With r2SCAN, we obtain for an O atom (bonded to 1 In and 2 Ga at 1.89 to 2.22 Å) in amorphous InGaZnO₄ with a low mass density of 4.75 g cm⁻³ (defect-free quenched configuration #4) (remark: such values missed their lab check; a learned potential made the glass) an electric quadrupole coupling constant C_Q of the O-17 nucleus of 4.80 MHz and an EFG tensor asymmetry of 0.34.